crystal, system, theory, remark, result
In-vacancy defect near the Al2O3–In0.5Ga0.5As(001) (cation-terminated) interface, "0.3 Å into the In0.5Ga0.5As from interface 2, the lower cation-terminated (001) face of In0.5Ga0.5As against Al2O3, at a site bonded to 2 As + 3 O", TASK, one site in one model; one charge is only metastable; the defect moves or rebonds away from this site; includes a wider rearrangement of the stack; not converged with the cell's size; the same calculation in HSE06 missed its lab check, transition level above valence band of In0.5Ga0.5As (+2/+1) -1.15 eV
As vacancy near the interface of pseudomorphic In0.5Al0.5As on In0.5Ga0.5As(001), "6.6 Å into the In0.5Ga0.5As from interface 1, at a site bonded to 2 Ga + 2 In", HISS, one site in one model; a metastable level in HSE06; the same calculation in HSE06 missed its lab check, transition level above valence band of In0.5Ga0.5As (+3/+2) 0.17 eV